First-principles data

formula; system; functional; remark; gas-phase electronic energy component of the Gibbs free energy of activation at 25 °C [kJ mol⁻¹]; continuum solvation component of the Gibbs free energy barrier at 25 °C [kJ mol⁻¹]; ZPE contribution to ΔG‡ at 25 °C [kJ mol⁻¹]; thermal enthalpy contribution to the Gibbs free energy of activation at 25 °C [kJ mol⁻¹]; entropy term (-TΔS) of the free energy barrier at 25 °C [kJ mol⁻¹]
the aqueous cleavage of the Si-Si bond of SiHF2-SiH3 (a cluster model of silicon) by F⁻; 3 further explicit waters, etchant at 1 mol/L, associative path; ωB97M-V/SMD//B3LYP-D4; this method missed its lab check; 93.8; -28.7; -3.2; -4.0; 7.8
the aqueous cleavage of the Si-Si bond of Si(SiH3)F2-SiH3 (a cluster model of silicon) by HF; 2 further explicit waters, etchant at 1 mol/L, associative path; ωB97M-V/SMD//B3LYP-D4; this method missed its lab check; 108.2; -72.3; 3.5; -0.6; 50.4
aqueous In(OH)2(H2O)-AsH2 + HCl reaction (In–As cleavage, InAs cluster model); 3 further explicit waters, etchant at 1 mol/L, its parts already together, a path on which the metal first binds the new group; ωB97M-V/SMD//B3LYP-D4; "this method missed its lab check; the metal has fewer neighbors than in many solids, so may react far more easily than its film; the metal may hold too few waters; ωB97M-V's barriers on metals are below measured ones"; 142.1; -34.1; -11.8; -3.8; 9.9
aqueous cleavage of the Si-N bond of Si(NHSiH3)3-NH2 (a cluster model of silicon nitride) by water (helped by acetic acid); 3 further explicit waters, etchant at 1 mol/L, associative path; ωB97M-V/SMD//B3LYP-D4; "this method missed its lab check; ωB97M-V's Si-N barriers are far below those from measured etch rates"; 69.9; -46.9; 7.5; -5.6; 14.4
Si–C scission (cluster: SiF3-CH3, model for: low-k SiCOH, etchant: aq. F⁻); 4 further explicit waters, etchant at 1 mol/L, associative path; ωB97M-V/SMD//B3LYP-D4; this method missed its lab check; 167.9; -41.0; -11.0; -3.4; 9.1
H2F3⁻ attack on Si(OSiH3)3–H (molecular model of native silicon oxide) in water with rupture of the Si–H bond; 3 further explicit waters, etchant at 1 mol/L, associative path; ωB97M-V/SMD//B3LYP-D4; "this method missed its lab check; B3LYP-D4 and ωB97M-V disagree, so the saddle may be misplaced"; -9.7; 4.7; 9.6; -7.0; 79.0
aqueous cleavage of the Ge-H bond of GeH(GeH3)2-H (a cluster model of germanium) by OH⁻ with N(CH3)4⁺; 3 further explicit waters, etchant at 1 mol/L, its parts already together, direct path with no adduct; ωB97M-V/SMD//B3LYP-D4; "this method missed its lab check; rough, as its top isn't a saddle; ωB97M-V's barriers for Ge and SiGe are far above those from measured etch rates"; 129.1; -64.7; -4.8; 4.2; 45.7
aqueous cleavage of the Zn-O bond of Zn(OH)(H2O)2-OIn(OH)2(H2O) (a cluster model of an oxide of In, Ga, Zn or Sn, such as IGZO or ITO) by HF with H3O⁺; 3 further explicit waters, etchant at 1 mol/L, its parts already together, a path on which the metal first binds the new group; ωB97M-V/SMD//B3LYP-D4; "this method missed its lab check; the metal has fewer neighbors than in many solids, so may react far more easily than its film; the metal may hold too few waters; ωB97M-V's barriers on metals are below measured ones; forms with a further bridge, which can be much lower, were left out"; 3.9; 41.2; -2.6; 1.3; -4.2
aqueous reaction of H3PO4 with Si(NH2)(OH)2–NH2 (a molecular model of silicon nitride) to cleave the Si–N linkage; 3 further explicit waters, etchant at 1 mol/L, associative path; ωB97M-V/SMD//B3LYP-D4; "this method missed its lab check; ωB97M-V's Si-N barriers are far below those from measured etch rates"; 19.2; 33.0; -13.7; 3.0; -6.9
aqueous cleavage of the Hf-N bond of Hf(NH2)3-NHHf(NH2)3 (a cluster model of a nitrogen-rich nitride of Hf) by H3PO4; 3 further explicit waters, etchant at 1 mol/L, a path on which the metal first binds the new group; ωB97M-V/SMD//B3LYP-D4; "this method missed its lab check; another path, with a much lower barrier, may be taken instead; the metal has fewer neighbors than in many solids, so may react far more easily than its film; the metal may hold too few waters; ωB97M-V's barriers on metals are below measured ones; forms with a further bridge, which can be much lower, were left out"; 126.2; -39.0; -11.6; -0.8; 1.9
the aqueous cleavage of the Si-O bond of Si(CH=CH2)(OH)2-OSiH3 (a cluster model of a low-k film or a silane's monolayer) by F⁻; 3 further explicit waters, etchant at 1 mol/L, associative path; ωB97M-V/SMD//B3LYP-D4; this method missed its lab check; -99.4; 79.5; 16.5; -6.6; 70.0
Si-N bond-breaking reaction in wet etching of silicon nitride (modeled as a Si(NHSiH3)2(OH)-NHSiH3 cluster) by aqueous OH⁻ with N(CH3)4⁺; 3 further explicit waters, etchant at 1 mol/L, its parts already together, associative path; ωB97M-V/SMD//B3LYP-D4; "this method missed its lab check; ωB97M-V's Si-N barriers are far below those from measured etch rates"; 113.3; -69.4; 2.5; -9.2; 23.6
the aqueous cleavage of the Si-Si bond of SiH2(OH)-Si(SiH3)3 (a cluster model of silicon) by water; 3 further explicit waters, in pure water, direct path with no adduct; ωB97M-V/SMD//B3LYP-D4; this method missed its lab check; 158.6; -116.0; -6.3; 3.9; 31.3
aqueous SiH2(OH)-Ge(GeH3)3 + HF reaction (Si–Ge cleavage, SiGe cluster model); 3 further explicit waters, etchant at 1 mol/L, associative path; ωB97M-V/SMD//B3LYP-D4; "this method missed its lab check; ωB97M-V's barriers for Ge and SiGe are far above those from measured etch rates"; 5.5; -17.0; 6.8; -3.8; 63.1
aqueous oxidation of the Si-Si bond of SiH(SiH3)2-SiH3 (a cluster model of silicon) by H2O2 with H3O⁺; 3 further explicit waters, etchant at 1 mol/L, its parts already together, one-step oxidation; ωB97M-V/SMD//B3LYP-D4; this method missed its lab check; 35.3; 56.8; -2.5; 0.5; 52.3
the aqueous cleavage of the Ge-H bond of Ge(GeH3)3-H (a cluster model of germanium) by HF2⁻; 3 further explicit waters, etchant at 1 mol/L, direct path with no adduct; ωB97M-V/SMD//B3LYP-D4; "this method missed its lab check; ωB97M-V's barriers for Ge and SiGe are far above those from measured etch rates"; 42.5; 39.9; -0.8; 3.1; 50.4